PBEsol on HSE06 geometries gives a pair made of the H interstitial and Ge at the Al position in corundum (Al2O3) (charge -1, spin 1/2, about C3 symmetry, nucleus: Al with 6 O at 1.90 to 1.93 Å, 2.99 Å from the atom with the most spin) a quadrupole coupling eQVzz/h of ²⁷Al of 1.46 MHz and a net spin on the atom (in its Voronoi cell) of -0.001 electrons.